thermal ALD of CoAl on Al/Co-terminated CoAl(110) from Co(EtCp)2, then AlH3(N(CH3)3), doses: 10 Pa for 2 s then 100 Pa for 10 s, with 5 s purges / a mean-field microkinetic model on RPBE//rev-vdW-DF2 (worse than guessing on published processes) (remark: this model missed its lab check; the model has no sink for the precursor's carbon, so any that stays limits growth; the cycles deposit an excess of the co-reactant's metal; the co-reactant alone keeps depositing its own metal) / net number of Al atoms deposited per unit area per cycle at 100 °C: 73 atoms/nm² / net number of Co atoms deposited per unit area per cycle at 100 °C: 0.00 atoms/nm² / net number of Al atoms deposited per unit area per cycle at 200 °C: 31000 atoms/nm² / net number of Co atoms deposited per unit area per cycle at 200 °C: 0.00 atoms/nm² / net number of Al atoms deposited per unit area per cycle at 300 °C: 2.1e+06 atoms/nm² / net number of Co atoms deposited per unit area per cycle at 300 °C: 0.00 atoms/nm²
thermal ALD of Al3Sc on Al/Sc-terminated Al3Sc(111) from ScI3, then Al(CH3CH(CH2)CH3)3, doses: 10 Pa for 2 s then 100 Pa for 10 s, with 5 s purges / a mean-field microkinetic model on r2SCAN+rVV10//rev-vdW-DF2 (worse than guessing on published processes) (remark: this model missed its lab check; the cycles deposit an excess of the co-reactant's metal, off the film's composition, with solid C favoured; the co-reactant alone keeps depositing its own metal) / net number of Al atoms deposited per unit area per cycle at 400 °C: 41000 atoms/nm² / net number of Sc atoms deposited per unit area per cycle at 400 °C: 0.17 atoms/nm²
three-step thermal ALD of RhAl with RhCl₃, AlCl₃ and H₂ pulses, in that order, on RhAl(110) with mixed Al–Rh termination, doses: 10 Pa for 2 s then 100 Pa for 10 s then 100 Pa for 10 s, with 5 s purges / a mean-field microkinetic model on RPBE//rev-vdW-DF2 (worse than guessing on published processes) (remark: this model missed its lab check; growth from the precursor alone may be false; saturation is unsure, as dense layers rebuild the surface; unlimited, CVD-like growth from an endless supply of gas, off the film's composition) / net number of Al atoms deposited per unit area per cycle at 200 °C: 0.00 atoms/nm² / net number of Rh atoms deposited per unit area per cycle at 200 °C: 35 atoms/nm² / net number of Al atoms deposited per unit area per cycle at 300 °C: 0.00 atoms/nm² / net number of Rh atoms deposited per unit area per cycle at 300 °C: 1300 atoms/nm² / net number of Al atoms deposited per unit area per cycle at 400 °C: 0.00 atoms/nm² / net number of Rh atoms deposited per unit area per cycle at 400 °C: 14000 atoms/nm²
thermal ALD of TiAl on Al-terminated γ-TiAl(110) from Ti(N(CH3)2)4, then Al(CH3CH(CH2)CH3)3, doses: 10 Pa for 2 s then 100 Pa for 10 s, with 5 s purges / a mean-field microkinetic model on optB88-vdW//rev-vdW-DF2 (worse than guessing on published processes) (remark: this model missed its lab check; the model has no sink for the precursor's carbon, so any that stays limits growth; saturation is unsure, as dense layers rebuild the surface; no growth of TiAl, with solid AlN favoured; that may be false, as this functional puts deposition too far uphill; the co-reactant alone keeps depositing its own metal; not yet steady) / net number of Al atoms deposited per unit area per cycle at 400 °C: 0.31 atoms/nm² / net number of Ti atoms deposited per unit area per cycle at 400 °C: 0.00 atoms/nm²
thermal ALD of CuAl2 on Al-terminated θ-CuAl2(001) from Cu(dmap)2, then Al(CH3)3, doses: 10 Pa for 2 s then 100 Pa for 10 s, with 5 s purges, dmap: 1-dimethylamino-2-propoxide / a mean-field microkinetic model on RPBE//rev-vdW-DF2 (worse than guessing on published processes) (remark: this model missed its lab check; the precursor already loosens a ligand as it lands; the model has no sink for the precursor's carbon, so any that stays limits growth; saturation is unsure, as dense layers rebuild the surface; no growth of CuAl2, with solid C favoured; that may be false, as this functional puts deposition too far uphill; the co-reactant alone keeps depositing its own metal) / net number of Al atoms deposited per unit area per cycle at 300 °C: 0.00 atoms/nm² / net number of Cu atoms deposited per unit area per cycle at 300 °C: 0.00 atoms/nm² / net number of Al atoms deposited per unit area per cycle at 400 °C: 0.00 atoms/nm² / net number of Cu atoms deposited per unit area per cycle at 400 °C: 0.00 atoms/nm²
thermal ALD of RuAl on Al-terminated RuAl(100) from Ru(chd)(CO)3, then Al(CH3)2Cl, then H2, doses: 10 Pa for 2 s then 100 Pa for 10 s then 100 Pa for 10 s, with 5 s purges, chd: 1,3-cyclohexadiene / a mean-field microkinetic model on optB88-vdW//rev-vdW-DF2 (worse than guessing on published processes) (remark: this model missed its lab check; growth from the precursor alone may be false; the model has no sink for the precursor's carbon, so any that stays limits growth; no growth of RuAl, with solid Al2O3 favoured; that may be false, as this functional puts deposition too far uphill) / net number of Al atoms deposited per unit area per cycle at 300 °C: 0.00 atoms/nm² / net number of Ru atoms deposited per unit area per cycle at 300 °C: 0.00 atoms/nm²
thermal ALD of NiAl on Al/Ni-terminated NiAl(110) using Ni(CH₂CHCH₂)₂ and then Al(CH₃)₃, doses: 10 Pa for 2 s then 100 Pa for 10 s, with 5 s purges / a mean-field microkinetic model on r2SCAN+rVV10//rev-vdW-DF2 (worse than guessing on published processes) (remark: this model missed its lab check; growth from the precursor alone may be false; the model has no sink for the precursor's carbon, so any that stays limits growth; the cycles deposit an excess of the co-reactant's metal, with solid C favoured) / net number of Al atoms deposited per unit area per cycle at 400 °C: 1.7 atoms/nm² / net number of Ni atoms deposited per unit area per cycle at 400 °C: 0.00 atoms/nm²
thermal ALD cycle Ti(CH₃)Cl₃ → purge → Al(CH₃)₃ → purge → H₂ → purge for Al₃Ti on the Al-terminated (110) surface of Al₃Ti, doses: 10 Pa for 2 s then 100 Pa for 10 s then 100 Pa for 10 s, with 5 s purges / a mean-field microkinetic model on optB88-vdW//rev-vdW-DF2 (worse than guessing on published processes) (remark: this model missed its lab check; the model has no sink for the precursor's carbon, so any that stays limits growth; saturation is unsure, as dense layers rebuild the surface; no growth of Al3Ti, with solid TiC favoured; that may be false, as this functional puts deposition too far uphill; not yet steady) / net number of Al atoms deposited per unit area per cycle at 300 °C: 0.17 atoms/nm² / net number of Ti atoms deposited per unit area per cycle at 300 °C: 0.11 atoms/nm²
thermal ALD of IrAl on Al/Ir-terminated IrAl(110) from Ir(acac)3, then AlH3(N(CH3)3), doses: 10 Pa for 2 s then 100 Pa for 10 s, with 5 s purges, acac: acetylacetonate / a mean-field microkinetic model on optB88-vdW//rev-vdW-DF2 (worse than guessing on published processes) (remark: this model missed its lab check; the model has no sink for the precursor's carbon, so any that stays limits growth; the cycles deposit an excess of the co-reactant's metal, with solid AlN favoured; the co-reactant alone keeps depositing its own metal) / net number of Al atoms deposited per unit area per cycle at 400 °C: 1.1e+07 atoms/nm² / net number of Ir atoms deposited per unit area per cycle at 400 °C: 0.00 atoms/nm²
thermal ALD of Al3Ta on Al-terminated Al3Ta(110) from Ta(N(CH3)2)5, then Al(CH3)2Cl, then H2, doses: 10 Pa for 2 s then 100 Pa for 10 s then 100 Pa for 10 s, with 5 s purges / a mean-field microkinetic model on optB88-vdW//rev-vdW-DF2 (worse than guessing on published processes) (remark: this model missed its lab check; the model has no sink for the precursor's carbon, so any that stays limits growth; saturation is unsure, as dense layers rebuild the surface; no growth of Al3Ta, with solid TaC favoured; that may be false, as this functional puts deposition too far uphill) / net number of Al atoms deposited per unit area per cycle at 200 °C: 0.00 atoms/nm² / net number of Ta atoms deposited per unit area per cycle at 200 °C: 0.00 atoms/nm² / net number of Al atoms deposited per unit area per cycle at 400 °C: 0.00 atoms/nm² / net number of Ta atoms deposited per unit area per cycle at 400 °C: 0.00 atoms/nm²